| crystal | symmetry | system | theory | remark | substitution energy [eV] |
|---|---|---|---|---|---|
| orthorhombic TiPdSi | #62 | Al replacing Si, 1 in 8 | PBEsol | - | 1.10 |
| monoclinic MgCd₄HgTe₆ | #8 | Cl replacing Te (site 1 of 6), 1 in 18 | MACE-MPA-0 (machine-learned potential) | - | -0.34 |
| TiNbZnSn | Pmmm | Sb substituting for Sn, 1 in 8 | PBEsol | - | 0.16 |
| cubic Sc₄Si₃ | #220 | C replacing Si, 1 in 12 | r2SCAN+SOC | - | 1.46 |
| CsCl-type CoGa | - | Pb replacing Ga, 1 in 16 | PBEsol | - | 2.98 |
| ramsdellite TiO₂ | #62 | Li replacing Ti, 1 in 8 | optB88-vdW | doubtful: it includes the strain energy of another functional's geometry | 9.51 |
| TiHf2NbTe8 | P1 | Br substituting for Te (site 8 of 8), 1 in 16 | SCAN+rVV10 | - | -0.74 |
| tetragonal U₂N₂Te | #139 | S replacing N, 1 in 10 | r2SCAN | doubtful: it includes the strain energy of another functional's geometry | 2.11 |
| Mn3Co | P63/mmc | Fe substituting for Mn, 1 in 18 | LDA | doubtful: it includes the strain energy of another functional's geometry | -0.15 |
| orthorhombic ZrTe₅ | #63 | Co replacing Zr, 1 in 6 | optB88-vdW | doubtful: it includes the strain energy of another functional's geometry | 4.83 |
| orthorhombic Cs₂CdS₂ | #72 | Cu replacing Cd, 1 in 6 | r2SCAN | - | 1.70 |
| orthorhombic MoVSe₄ | #51 | Cl replacing Se (next to 1 Mo and 2 V), 1 in 16 | rVV10 | - | -0.99 |
| tetragonal Mn₂Pd₅Cu | #139 | Co replacing Cu, 1 in 4 | PET-OMat-S (machine-learned potential) | - | 0.70 |
| tetragonal Hf₃Si₂ | #127 | Zn replacing Si, 1 in 12 | r2SCAN | - | 1.61 |
| tetragonal Nb₃Au | #123 | Cu replacing Au, 1 in 8 | MACE-MPA-0 (machine-learned potential) | - | 0.62 |
| triclinic CoBiAsO₅ | #2 | Mg replacing Bi, 1 in 4 | PBEsol | - | -2.71 |